Simulation summary

When rutile-type silicon(IV) oxide is calculated with SevenNet-l3i5 (machine-learned potential), the energy relative to the P6322 phase is 194.9 meV atom⁻¹.